{"compound": "conversion of CH* + O* to OH* + C* on the Ir(211) slab", "method": "optB88-vdW//rev-vdW-DF2", "remark": "the same calculation in rev-vdW-DF2 missed its lab check", "activation energy E_a (reference: reactants adsorbed separately) [eV]": 1.42}
{"compound": "amorphous SiO2 surface bearing 4.1 OH groups per nm²", "system": "reaction O-H* + Ru(PhEt)(Et-chd) → O-Ru(PhEt)(Et-chd·H)* (Ru(PhEt)(Et-chd) = (1-ethyl-1,4-cyclohexadiene)(ethylbenzene)ruthenium) at a full inhibitor layer of (dimethylamino)trimethylsilane (bound by SiMe3(NMe2) + H* → SiC3H9* + C2H7N; 2.8 per nm²), less one molecule per cell,, 1.45 nm² supercell", "method": "r2SCAN+rVV10", "remark": "not checked against measurements; one patch of a glass that a learned potential made; the slab has a lower form", "ΔE_r for forming the adsorbed products from the non-interacting reactants [eV]": -0.19}
{"compound": "hydroxylated α-Al2O3(0001), with 15.3 bridging OH per nm²", "system": "surface O atom (bonded to H and 2 Al, and to In of the adsorbate; donating 2 H bonds to O; 0.1 Å above the adsorbate-free surface's top heavy atom) beside intact adsorbed InEt3, coverage 0.73 per nm²", "method": "r2SCAN on r2SCAN+rVV10 geometries", "net Bader charge of the oxygen atom in the ground state [e]": -1.49, "final-state Bader charge of O, including the core-hole charge [e]": -0.99}
{"compound": "formation of SiCl3 and HCl from SiCl4 and a free H atom via gas-phase abstraction", "method": "transition-state theory with Eckart tunneling on ωB97M-V//ωB97X-D3(BJ)", "decadic logarithm of the reaction rate constant in cm³ per molecule per second at 100 °C in the high-pressure limit": -22.1, "decadic logarithm of the reaction rate constant in cm³ per molecule per second at 200 °C in the high-pressure limit": -19.5, "decadic logarithm of the reaction rate constant in cm³ per molecule per second at 300 °C in the high-pressure limit": -17.8, "decadic logarithm of the reaction rate constant in cm³ per molecule per second at 400 °C in the high-pressure limit": -16.6}
{"compound": "clean 2×1-reconstructed Si(001) surface with one Ge atom at the nearest like surface site to which the reaction site is not bonded", "system": "reaction BH3(g) → BH2* + H* (dissociative adsorption) at the two atoms of one dimer (bare Si and bare Si), 2.36 nm² surface cell", "method": "rev-vdW-DF2//r2SCAN+rVV10", "remark": "r2SCAN+rVV10 missed its lab check on barriers", "ΔE‡ (from the adsorbed state) [eV]": 0.08, "transition state energy with respect to the isolated reactants [eV]": -1.87, "backward reaction barrier [eV]": 0.03}
{"compound": "pseudomorphic W on Zn(0001)", "system": "3 monolayers", "method": "r2SCAN+rVV10", "electron work function [eV]": 5.70, "shortest distance between the first layer and substrate Zn atoms [Å]": 2.81, "atoms-in-molecules (AIM) charge per atom of the first layer [e]": 0.03, "magnitude of the Hirshfeld spin moment per top-layer atom [Bohr magnetons]": 0.00, "d-band center of the top layer relative to the Fermi level [eV]": 0.03}
{"compound": "single Fe atom on unsupported 1H-phase MoSe2 monolayer with one substitutional O at an upper-face Se site", "method": "HSE06+rVV10 on r2SCAN+rVV10 geometries", "remark": "the same calculation in r2SCAN+rVV10 missed its lab check", "binding energy at the most stable site, relative to the free atom (positive = bound) [eV]": 1.37, "transition-state energy relative to the isolated atom, for passage through the sheet [eV]": 0.21, "energy at the global minimum site vs. adatom on the pristine sheet [eV]": -0.64, "energy of the penetration transition state referenced to the adatom on the pristine sheet [eV]": 0.94}
{"compound": "−3.0% biaxially strained clean GaN(10-10)", "system": "neutral Si atom on Ga's site, 1.24 nm² surface cell", "method": "r2SCAN+rVV10", "remark": "the reference has a trapped carrier, so it depends on that one's depth", "Bader charge of the Si atom (in the top atomic layer) [e]": 2.36, "Bader charge of the Si atom (in the second atomic layer) [e]": 3.18, "Bader charge of the Si atom (in the third atomic layer) [e]": 3.17, "Bader charge of the Si atom (in the fourth atomic layer) [e]": 3.16}
{"compound": "the reaction O2* → 2 O* on Ru(0001) precovered with 1.3 dmbd per nm²", "system": "1.59 nm² cell, dmbd: 2,3-dimethylbutadiene", "method": "optB88-vdW//rev-vdW-DF2", "remark": "the same calculation in rev-vdW-DF2 missed its lab check on clean surfaces' barriers; any barrier to entering the layer is left out", "transition-state energy relative to the gas-phase reactant [eV]": -2.36}
{"compound": "C at the Σ9 (114)[1-10] symmetric tilt grain boundary in bcc W", "system": "at interstitial sites, 1.17 atoms nm⁻² of solute", "method": "PBEsol + Landauer transport", "remark": "the same calculation in r2SCAN missed its lab check on pure metals' clean boundaries; may not be converged", "impurity-induced excess boundary resistance (resistance × area) [fΩ m²]": -0.020, "areal resistance [fΩ m²]": 1.20, "electron reflection coefficient R (mean) [%]": 53.4, "Landauer conductance per unit area [×10¹⁵ S/m²]": 0.4441}
{"compound": "clean Mo(110)", "system": "H2 adsorbed on a full inhibitor layer of methoxytrimethylsilane (bound by SiMe3(OMe) → SiC4H11O* + ½ H2; 2.6 per nm²), 1.54 nm² supercell", "method": "optB88-vdW//r2SCAN+rVV10", "remark": "r2SCAN+rVV10 missed its lab check on layers' densities and losses; the adsorbed molecule has a nearly broken bond", "energy change on adsorption of the intact molecule (negative if bound) [eV]": -0.35}
{"compound": "elementary step O3* + * → O2* + O* on Rh(211)", "method": "RPBE//rev-vdW-DF2", "remark": "not checked against measurements", "ΔE_rxn (species adsorbed separately) [eV]": -2.73}